DFT results

With RPBE, we obtain for boundary diffusion of Ag in fcc Ir along the Σ11 (113)[11̄0] symmetric tilt boundary (remark: the same calculation in r2SCAN missed its lab check) a migration energy of the Ag–vacancy pair on Ir sites along [11̄0] of 1.66 eV and a migration energy of the Ag–vacancy pair on Ir sites along [332̄] of 2.57 eV.